Calculated properties

compound; space group; case; theory; volume per atom [A^3/atom]
Mg3 S1 Se2; Immm, no. 71; at 2.5 gigapascals; r²SCAN; 19
In1 O2 Ti4 Zn1; P6̄m2, no. 187; -; SOGGA; 13
B1 Cu2 Ga1 S4; I4̄, no. 82; -; PBEsol; 16
Hf1 Ru2 Sn2 Zr1; P4̄m2, no. 115; -; r²SCAN+SOC; 21
S1 Sc2 Se2; Immm, no. 71; at 1 gigapascals; MACE-MPA-0 (machine-learned potential); 23
GdYIr3Ga; R3m; at 12 GPa; HSE06; 17
Cs1 Hg1 S2 Tl1; P2/c, no. 13; -; N12; 39
K2 Li2 S1 Se1; Imma, no. 74; -; vdW-DF-cx; 23
Al1 As3 Ga4 Sb2; R3m, no. 160; -; PET-OMat-S (machine-learned potential); 26
Ru1 Ta2 W2; Fmmm, no. 69; -; SOGGA11; 17
Cu1 Ga1 Hg2 S1 Se3; Cm, no. 8; -; PBEsol; 24
Ge1 Si3; Pmm2, no. 25; -; LDA; 20
Cs3Cd2Cl7; I4/mmm; -; r²SCAN+D3(BJ); 31
Cd4 Hg1 S4 Te1; Imm2, no. 44; under biaxial strain of -1% in the (001) plane; r²SCAN; 27
Y6SnSiC2; Fm-3m; -; LDA; 21
Mg3 Se7 Zn4; R3, no. 146; -; GAM; 26
In2 O1 Ti6; P3̄m1, no. 164; -; HSE06; 16
B2 C2 Sc1; I4/mcm, no. 140; -; LAK; 9
Au1 Cl1 I2 Rb4; P2/m, no. 10; -; r²SCAN+D3(BJ)-ATM+SOC; 43
Nb4 W1; I4/m, no. 87; under biaxial strain of +1.5% in the (001) plane; vdW-DF3-opt2; 17
In1 La2 Te1; P4/mmm, no. 123; -; r²SCAN+rVV10; 34
Ga4Te3Se3; P1; -; r²SCAN; 29
Cs2 F4 Sr1; I4/mmm, no. 139; under biaxial strain of +1% in the (001) plane; r²SCAN+rVV10+SOC; 24
Mn2 Nb1 V1; Fm3̄m, no. 225; -; LDA; 12
Ba2 La1 O6 Ta1; R3̄, no. 148; under biaxial strain of -3% in the (0001) plane; PET-OMat-S (machine-learned potential); 16
BiSb3S4TeSe; Cm; -; PET-OMat-S+D3(BJ) (machine-learned potential); 26
Ba1 In3 Mg1; I4̄m2, no. 119; under biaxial strain of -0.5% in the (001) plane; r²SCAN+D3(BJ)-ATM+SOC; 29
Ca1 Cd2 Cs2 S4; C2/m, no. 12; uniaxially strained by -1.2% along [100]; r²SCAN; 29
Hf2 Se4 Sn1 Te2; C2/m, no. 12; -; r²SCAN+D3(BJ); 28
Si1 Sn1; Pmma, no. 51; at 2 gigapascals; MACE-MPA-0 (machine-learned potential); 26
Ag3 In1 Mg4; P4/mmm, no. 123; -; vdW-DF-C09; 19
Al1 Cu2 Ta1; P4/mmm, no. 123; -; LAK; 15